First-principles data

(101) MnZrAs surface (Pnma)
functional: r²SCAN+rVV10
surface energy σ: 2.0 J m-2

Al2SiTe (I-42d)
functional: r²SCAN+rVV10
heat of formation: -0.2 eV per atom

(010) Y5Sb4Se surface (Immm)
functional: r²SCAN
remark: on (010), nearest to Sb and Y
DFT-r2SCAN reaction barrier for NH3 dissociation from the adsorbed molecular precursor: 1.56 eV
r2SCAN activation energy for NH3 dissociation from the gas phase: 0.49 eV
EFS(NH3 dissociation, adjacent fragments, r²SCAN): 0.49 eV
r²SCAN transition state energy for dissociative chemisorption of NH3: 0.49 eV

(010) Ni2Hf2Mg7 surface (Cmmm), slab: large
functional: RPBE
RPBE adsorption energy of H: -0.11 eV

Be2BaN2 (I4/mcm)
functional: r²SCAN+rVV10, harmonic
r2SCAN-calculated lowest optical vibrational frequency at Γ (minus sign for imaginary modes): 85 cm⁻¹
ω_max(Γ) (r2SCAN, no LO-TO splitting): 1009 cm⁻¹
min. cell-doubling phonon freq. (r2SCAN, imaginary as negative): 77 cm⁻¹
r2SCAN imaginary soft-mode frequency (most negative value, 0 if none): 0 cm⁻¹
maximum phonon wavenumber at the r2SCAN level: 1056 cm⁻¹
mode-averaged phonon frequency ω_avg from the r2SCAN meta-GGA: 487 cm⁻¹

Li12Na3RbSi4O16 (I4/m)
functional: r²SCAN
density: 2.72 g/cm3
formation energy ΔEcp relative to the most competing phases: -2 meV atom⁻¹
cohesive energy per atom: 4.93 eV per atom

(10-1) RuLi2O3 surface (C2/m)
functional: RPBE
RPBE molecular adsorption energy of H2: -0.09 eV

orthorhombic ZnSiN2 (Pna21)
functional: r²SCAN, without spin-orbit coupling, over all directions
CBM effective mass: 0.35 m0